Simulation summary

hydroxylated wurtzite ZnO(10-10) with 3.0 terminal OH, 3.0 bridging OH and 3.0 H2O per nm², Al atom (in AlCl2; bonded to 2 Cl, and to 2 O of the surface) of the adsorbed product of the step O-H* + AlCl3 → O-AlCl2* + HCl, adsorbed at an areal density of 0.75/nm² | r²SCAN on r²SCAN+rVV10 geometries (remark: the product may have lower forms) | ground-state partial charge on Al from Bader analysis: 2.43 e | final-state Bader charge of Al, including the core-hole charge: 2.75 e | extra electrons in the adsorbate's Bader volumes with the core hole relative to the ground state (overestimate of charge transfer): 0.33
the aqueous cleavage of the Si-Ge bond of Si(GeH3)(OH)F-GeH3 (a cluster model of SiGe) by HF2⁻, 3 further explicit waters, etchant at 1 mol/L, associative path | r²SCAN-D4/SMD//B3LYP-D4 (remark: this method missed its lab check) | Gibbs free energy of the reactant complex relative to the separated reactants at 25 °C: 11.1 kJ/mol | activation free energy from the separated reactants to the first transition state (Si–F bond formation) at 25 °C: 21.5 kJ/mol | ΔG for forming the first intermediate, an adduct, from the separate reactants at 25 °C: 2.7 kJ/mol | relative free energy of the bond-cleaved second intermediate bearing a new group on its center (25 °C, sum of isolated reactants set to zero): 16.8 kJ/mol | free energy of the third activated complex (H transfer) relative to the sum of the individual reactant free energies at 25 °C: 10.9 kJ/mol | ΔG of the product complex vs. separated reactants (25 °C): -107.3 kJ/mol
As on the Si site at the coincidence interface between B20 CoSi(001) and N-terminated TiN(111), most compressed Si site, solute density 1/1.15 nm⁻², coincidence cell 6:15, twist 0°, ε(TiN) = 1.5%, -2.4% | r2SCAN (remark: not checked against measurements; an idealized interface, with no sites tried inside the TiN; r2SCAN probably overstates its magnetism; may not be fully relaxed; the host has moments that may be an artifact; the interface was relaxed in a higher electronic state) | impurity segregation energy with respect to a substitutional lattice site in bulk CoSi (negative if bound): -0.09 eV
gaseous Fe(CO)4(N2), name: tetracarbonyl(dinitrogen)iron | B2GP-PLYP-D3(BJ)//ωB97X-D3(BJ) (remark: not checked against measurements; the double hybrid and the other functionals disagree) | IE_v: 9.48 eV | AIE: 8.92 eV
a-InGaZnO4 at a low density of 5.24 g/cm³, Zn atom (with a share of the trapped electrons; neighbours O at 1.92 and 2.05 Å; H at 1.81 Å; nearest metal In at 2.54 Å; 1.25 Å from the defect) at an O vacancy with one H 2.5 Å away (charge -1; as H on metal; the missing O was bonded to 1 In and 2 Zn; the metals nearest to the vacant site are Zn at 1.2 Å, In at 1.9 Å, Zn at 2.8 Å, Ga at 3.1 Å and Ga at 3.4 Å) | LAK ΔSCF on r²SCAN geometries (remark: not checked against measurements; a learned potential made the glass; metals trap two of the electrons, and in HSE06 such forms are almost never as stable as charge +1; without the cell's charged background, about 0.2 eV higher per unit of positive charge) | ΔBE(Zn 2p) relative to the Zn mean in the defect-free film: 0.19 eV
alpha-Al2O3 (R-3c), F on O's site next to Ge on Al's site, in its lowest form at each charge | HSE06 (remark: the pair may not be bound; its two charges lie on unlike sites or axes; not checked against measurements) | Fermi level above EV at which the stable charge state changes between +2 and 0, for a hydrostatic volume change of -1.5%: 4.731 eV | Fermi level above EV at which the stable charge state changes between +2 and 0, for a hydrostatic volume change of +1.5%: 4.561 eV | defect level E(+2/0) − Ev, (001) biaxial strain of -2%: 4.821 eV | defect level E(+2/0) − Ev, (001) biaxial strain of +2%: 4.251 eV | (+2/0) charge transition level above the VBM at -1% strain under uniaxial stress along [100], most favorable defect orientation: 4.679 eV | (+2/0) charge transition level above the VBM at +1% strain under uniaxial stress along [100], most favorable defect orientation: 4.584 eV
rhodium monosilicide (Pnma, no. 62), bound Br–vacancy pair, with the vacancy on the Si site,, Br neighboring 6 Rh and 4 Si, vacancy creation included, reference states: Br2(g) for added Br, elemental silicon for removed Si | r2SCAN (remark: not checked against measurements) | heat of solution without zero-point correction: 3.36 eV | zero-point-corrected energy of solution ΔE_sol: 3.38 eV
wurtzite aluminium nitride (P63mc, no. 186), Ti_Al-Si_Al, charge +1, spin 1/2, about C1 symmetry, nucleus: Al with 4 N at 1.87 to 1.95 Å, 3.17 Å from the atom with the most spin | HSE06 (remark: the isotropic part lacks core polarization) | isotropic ²⁷Al HFCC: 12.2 MHz | ²⁷Al anisotropic hyperfine constant b (A∥ = a + 2b): 1.14 MHz
hydroxylated α-cristobalite SiO2(101) (single silanols, 4.9 OH/nm²), band of the Si-O stretch of OH bonded to Si (mixed with the bend of CH bonded to two C and Hf; the lower in wavenumber of 2 such; 2 modes per cell) at the reacting site after the step O-H* + HfCp(NMe2)3 → O-Hf(C5H5)(NMe2)2* + HNMe2, cell area 1.6 nm² | r²SCAN+rVV10 (remark: the product may have lower forms) | average bond length for the stretching mode: 1.630 angstrom | k∥ (Cartesian, interatomic, along the bond): 25.9 eV/Å² | fraction of the band's vibrational character from the assigned motion: 53 %
cleavage of iodine from surface-bound MoO2I, with MoO2 and I both staying adsorbed, on Mo5Si3(110) terminated by silicon | r²SCAN+rVV10//rev-vdW-DF2 (remark: the same calculation in rev-vdW-DF2 missed its lab check; an earlier saddle may be higher; no saddle, and the path may rise further) | energy of the highest point on the proposed path relative to the adsorbed reactant: 0.37 eV
HfAl2O5 glass, reaction Al-O + H2 → Al-H + H-O of one molecule with one Al-O bond, for cleavage of one typical Al–O bond of length 1.79 Å, Al center bound to 4 O, departing O bound to 1 Al and 2 Hf, angles at O of 120° and 128° to the bond | transition-state theory on r²SCAN+rVV10 (remark: not checked against measurements; a learned potential made the glass; other bonds change too; the search is unsure in glasses with a metal; the attacked bond doesn't fully break; no tunnelling or back reaction) | log10 of the rate constant in s⁻¹ from the pre-reaction complex at 400 °C: -4.2 | common logarithm of the rate per bond in s⁻¹ at sorption equilibrium with 1 bar of gas at 400 °C: -12.9 | log10 of the rate constant in s⁻¹ from the pre-reaction complex at 900 °C: 2.9 | common logarithm of the rate per bond in s⁻¹ at sorption equilibrium with 1 bar of gas at 900 °C: -4.7
gaseous TiCl2(OH)2, name: dichlorodihydroxotitanium | binary-encounter-Bethe (BEB) theory on G0W0 levels//ωB97X-D3(BJ) (remark: not checked against measurements) | total EI cross section (12 eV): 0.109 Å² | total EI cross section (15 eV): 1.82 Å² | total EI cross section (20 eV): 5.08 Å² | total EI cross section (30 eV): 9.53 Å² | total EI cross section (50 eV): 13.3 Å² | total EI cross section (70 eV): 14.2 Å²
B1 magnesium monoxide, Al_i diffusion, path: the lowest for long-range travel, charge +1 | PBEsol (remark: not checked against measurements) | lowest principal component of the activation elastic dipole tensor, transition state minus the orientation average of the ground state (positive if the crystal expands): -7.8 eV | second-largest eigenvalue of the migration dipole tensor P_sad − ⟨Pgs⟩, ground state averaged over its orientations, positive sign for dilation: 1.6 eV | maximum eigenvalue of the elastic dipole difference P_saddle − ⟨Pgs⟩, with ⟨ ⟩ the average over orientations (positive = expansive): 15.4 eV
oxidation of the Al–P bond in the AlP cluster model Al(OH)2(H2O)-PH2 by H2O2 in aqueous solution, 3 more waters included explicitly, 1 mol dm⁻³ etchant, oxidation proceeds stepwise | ωB97M-V/SMD//B3LYP-D4 (remark: this method missed its lab check; probably too high, as this functional overestimates saddles with a long O-O bond; includes the metal's uptake of water; the metal may hold too few waters) | electronic energy of the fourth transition state relative to the separated reactants (P-O forms, Al-P breaks, O-O breaks and H transfer): -25.8 kJ/mol
zincblende Si0.5Ge0.5, Co_Si center, an ordered alloy, charge -2, spin 3/2, about Td symmetry, nucleus: Co with 4 Ge at 2.36 Å, part of the defect and with the most spin | PBEsol on HSE06 geometries | Voronoi spin population of the atom: 1.758 electrons
the gas-phase protolysis MoHCp(CO)3 + HCOOH → MoH(HCOO)(CO)3 + CpH | transition-state theory with Eckart tunneling on ωB97M-V//ωB97X-D3(BJ) (remark: this method missed its lab check on rates) | log10 P_rxn (per collision, T = 100 °C, high-pressure limit): -30.2 | log10 P_rxn (per collision, T = 200 °C, high-pressure limit): -25.1 | log10 P_rxn (per collision, T = 300 °C, high-pressure limit): -21.7 | log10 P_rxn (per collision, T = 400 °C, high-pressure limit): -19.3
rhodium aluminide (Pm-3m, no. 221), Ga_Al center, Δμi ≤ 0 and vacancy E_f ≥ 0 as the only bounds on the rich limits, no limits from other compounds | optB86b-vdW on r²SCAN geometries (remark: not checked against measurements) | dissolution energy of Ga from bulk Ga (Rh-rich): -1.19 eV | dissolution energy of Ga from bulk Ga (Al-rich): 0.55 eV
SiO2/Si(001) (model 2), Si dangling bond (backed by three Si, a model of the Pb1 centre) near the interface, 1.1 Å into the Si from interface 2, total charge 0, reaction: Si• + HF → Si-F + H | r2SCAN (remark: one path at one site in one model; the released atom ends up bonded, not free; an end point may not be fully relaxed; the products have a lower arrangement; not checked against measurements) | Ea,rev: 1.47 eV | reaction energy, ΔE: -0.19 eV
an intermediate of the gas-phase ligand exchange WH(O)2Cl + BH3 → WH2(O)2 + BH2Cl, singlet, whose only reacting bonds are the old W-Cl and the new W-H, off the path | r²SCAN-D4//ωB97X-D3(BJ) (remark: not checked against measurements) | 298 K enthalpy referenced to the isolated reactants: -138.5 kJ/mol
a-InGaO (In:Ga = 2:1), O atom (bonded to 3 In and 1 Ga; 3.43 Å from the defect) at an O vacancy holding one H (charge -1; as H on metal; the missing O was bonded to 2 In and 2 Ga; nearest metals In at 1.6 Å, In at 2.0 Å, Ga at 2.2 Å, Ga at 3.0 Å and Ga at 3.3 Å) | r2SCAN (remark: such values missed their lab check; a learned potential made the glass; it may ionize in a larger cell; metals trap two of the electrons, and in HSE06 such forms are almost never as stable as charge +1; includes a lasting rearrangement of the glass) | electric quadrupole coupling constant C_Q of the O-17 nucleus: -2.05 MHz | η (EFG): 0.46
elemental silicon-I, S_Si-Pt_Si, charge 0, spin 1, about C3v symmetry, nucleus: Pt with 3 Si at 2.32 to 2.33 Å and 1 S at 2.42 Å, part of the defect and with the most spin | PBEsol on HSE06 geometries (remark: transition-metal guests' couplings missed their lab check; the ground state is unsure; a mean over unlike nuclei or directions; not a gapped ground state in this method; sensitive to the k-mesh; much of the isotropic part may be the PAW potential's error; rough, as it's sensitive to the k-mesh; the orbital term is left out, and may be large) | average of the three principal values of the ¹⁹⁵Pt hyperfine tensor: -61.0 MHz
ferroelectric Pca2_1 Hf0.5Zr0.5O2(001) film sandwiched between Mo(110) electrodes under short-circuit conditions, 8 cation planes thick, ordered alloy, bcc Mo strained to fit the film, abrupt single-domain model, polarization counted from cubic fluorite, with V in place of all the outermost cations and 1/2 O added for each outermost cation at its top interface, polarized toward the top interface, planes counted from the interface that the polarization points away from | r²SCAN+rVV10 (remark: not checked against measurements) | DOS at the Fermi level in cation layer 7: 0.043 per eV per cation | DOS at the Fermi level in cation layer 8: 2.0 per eV per cation
a shorted capacitor of tetragonal (P4mm) BaTiO3 (001) between O-ended IrO2(110) electrodes, 11 cation planes thick, ending in BaO, rutile IrO2 strained to fit the film, single domain, polarity named as it started, planes counted from the interface that the polarization points away from | r²SCAN+rVV10 (remark: not checked against measurements; the film didn't stay uniform, so its phase and any polarization are only the starting ones; an interface reacted) | DOS at the Fermi level in cation layer 1: 0.028 per eV per cation | DOS at the Fermi level in cation layer 2: 0.0027 per eV per cation | DOS at the Fermi level in cation layer 3: 0.00016 per eV per cation | DOS at the Fermi level in cation layer 4: 8.5e-05 per eV per cation | DOS at the Fermi level in cation layer 5: 2.8e-06 per eV per cation | DOS at the Fermi level in cation layer 6: 1.6e-05 per eV per cation
substrate-free ZrO2 film 6 cation layers thick, cut parallel to the (-111) plane of the monoclinic P21/c crystal, unpassivated, 1 Nb_Zr and 1 N_O per 44 Å² cell, sited in the outermost cation layer | r²SCAN+rVV10 (remark: not checked against measurements) | minimum separation d_min between niobium and nitrogen atoms: 1.89 angstrom | average change in bond vectors far from the dopants: 0.01 angstrom
h-boron nitride (P63/mmc, no. 194), H_i-C_B, at the measured lattice, charge +1, spin 1/2, about C3v symmetry, nucleus: N with 3 B at 1.43 to 1.46 Å, 3.23 Å from the atom with the most spin, mean of 3 alike | DD-PBE0 on HSE06 geometries (remark: this charge is never the stable one) | a_iso(¹⁴N): 1.38 MHz | ¹⁴N dipolar HFCC A_dip (A∥ = A_iso + 2A_dip): 1.70 MHz | e²Qq/h (¹⁴N): -0.08 MHz | Voronoi spin population of the atom: 0.033 electrons
Ta at the coincidence interface between Mo(110) and bilayer graphene, one solute atom in 1.12 nm², cells matched 16:22 at the surfaces, in-plane twist 6.2°, graphene strains -0.1% and -2.6% | rev-vdW-DF2 (remark: not checked against measurements; an idealized interface, with no sites tried inside the graphene) | energy change on moving the solute from a substitutional site in bulk Mo to the most stable segregation site: -0.15 eV
GaAs (F-43m), under a constant hydrostatic pressure of 8 GPa, in tension along [100], other stresses relaxed, stress and strain counted from the hydrostatic state | RPBE (remark: past the first instability in r2SCAN) | true stress in tension at 25% strain: 19.8 GPa
Al on the Hf sublattice at the 180° domain boundary on (010) in polar orthorhombic HfO2 (Pca2_1, No. 29), tetragonal pattern conserved, polar layers in registry, ε_biax = -1% perpendicular to the polar axis, q = -1, defect at (0, 0, 0) in fractional coordinates of the non-polar parent cell, 53 Å² of wall per defect, O remains in its cation tetrahedron during motion | r²SCAN on r²SCAN+rVV10 geometries (remark: not checked against measurements; the wall slides freely from some places; uncorrected for its images' field, which can attract the wall) | Ea for domain-wall motion past the defect (overall, easy direction): 0.472 eV | overall migration barrier of the domain wall past the defect in the harder direction: 0.472 eV
c-diindium trioxide, F_O-C_O, charge 0, spin 1/2, about C1 symmetry, nucleus: O with 4 In at 2.13 to 2.22 Å, 3.42 Å from the atom with the most spin | r²SCAN on HSE06 geometries (remark: this charge is never the stable one; in a test radical the isotropic part was over 25% off the all-electron value) | ¹⁷O hyperfine coupling (Axx + Ayy + Azz)/3: -11.0 MHz | anisotropic ¹⁷O hyperfine coupling constant b (A∥ = a + 2b): -5.32 MHz
La2Si2O7 glass, reaction Si-O + H2S → Si-SH + H-O of one molecule with one Si-O bond, at one 1.61 Å bond picked for a low transition state, with the attacked Si bonded to 4 O, and the leaving O to 1 Si and 2 La at angles of 99° and 109° to the bond, at the transition state | r²SCAN+rVV10 (remark: a learned potential made the glass; other bonds change too; the attacked bond doesn't fully break) | net Bader charge of the silicon atom under attack: 3.21 e | Bader charge of the leaving oxygen: -1.47 e | partial charge (Bader) on the molecule's S: -0.45 e | Bader charge of the transferred hydrogen: 0.40 e
β-Ga2O3 (C2/m), K on Ga's site, charge -2, on the Ga site with 6 O at 1.94 to 2.07 Å, atom: O with 2 Ga at 1.76 Å and 1 K at 2.29 Å, 2.3 Å from the defect | PBEsol ΔSCF on r²SCAN geometries (remark: such values missed their lab check) | O 1s binding energy shift with respect to the corresponding site in the pristine bulk: -1.83 eV | ΔEB(O 1s) relative to the perfect-crystal O site average: -1.72 eV
reaction Hf(N(CH3)2)3(NH)* → Hf(HN(CH3)2)(N(CH3)2)2N* on Hf/N-terminated HfN(100) | rev-vdW-DF2 (remark: this method puts whole depositions too far uphill) | ΔEr (each adsorbed species calculated separately): 0.73 eV